DFT results

ZrTi$_2$TaN$_4$ (P2/m), O incorporated on the N sublattice (O$_{\mathrm{N}}$) (next to 2 Ta, 3 Ti and 1 Zr), 1 of 16 replaced | PBEsol | substitution energy: -1.40 eV
Na$_3$TeF (Pm$\bar{3}$m), S incorporated on the Te sublattice (S$_{\mathrm{Te}}$), 1 of 8 replaced | r2SCAN | substitution energy: -0.05 eV
Ta2VFe3 (R-3m), Mn substituting for V, 1 in 4 | SOGGA (remark: doubtful: it includes the strain energy of another functional's geometry) | substitution energy: 0.33 eV
AgAl$_5$ (P3m1), Ge incorporated on the Al sublattice (Ge$_{\mathrm{Al}}$) (site 6 of 10), 1 of 40 replaced | r2SCAN | substitution energy: 0.61 eV